Calculated properties

Formula; Space group; Case; experiment; Functional; Remark; Result
HfZrTi2Se8; Pmm2; -; -; MACE-MPA-0 (machine-learned potential); -; ΔEf -0.87 eV/atom
wurtzite CdS; P63mc, No. 186; +2.4% biaxial strain parallel to (0001), zero out-of-plane strain; unstrained CdS (P63mc): static permittivity = 9.4 (low frequency); DFT-PBEsol; doubtful; εs 10.4
VAlO3; R-3, No. 148; biaxially strained by -4.5% in the (0001) plane; -; LAK; -; theoretical band gap 0.00 eV
CuInO2; I4mm, No. 107; under 8 GPa pressure; -; HSEsol; -; theoretical band gap 0.00 eV